Simulation summary

Calculations on BiSbSe3 in Cm with N12 (remark: doubtful: it includes the strain energy of another functional's geometry) yield an energy of mixing from Bi2Se3 and Sb2Se3 in the P-3m1 structure of -2.496 meV/atom.